DFT results

the Pt4CuAl3(100) surface [Fmmm] (t_film = 4.0 Å) was studied in PET-OMAD-S (machine-learned potential), where its surface energy σ equals 1.80 J m⁻². the ZrTi5(10-10) surface [P-62m] (t_film = 17.7 Å) was studied in PBEsol, where its surface energy σ equals 2.16 J m⁻². Within PBEsol, the BeSiSb2(110) surface [I-42d] (t_film = 10.2 Å) is found to have a surface energy σ of 0.86 J m⁻². the LaCuNiGe2(100) surface [I-4m2] (t_film = 4.2 Å) was studied in SG4 (remark: doubtful: it includes the strain energy of another functional's geometry), where its surface energy σ equals 1.47 J m⁻². The (001) surface of BaHfSe3 [Cmcm] (13.0 Å film) was studied in BEEF-vdW (remark: doubtful: it includes the strain energy of another functional's geometry), where its surface energy σ equals 0.40 J m⁻². The (101) surface of ScNi2Cu4 [I4/mmm] (3.7 Å film) was studied in LDA (remark: doubtful: it includes the strain energy of another functional's geometry), where its surface energy σ equals 2.22 J m⁻². Within r2SCAN, the RhCoAl2(110) surface [Fm-3m] (t_film = 12.3 Å) is found to have a surface energy σ of 2.14 J m⁻². The (10-10) surface of Y3PtAu2In3 [P-62m] (6.6 Å film) was studied in PBEsol, where its surface energy σ equals 1.47 J m⁻².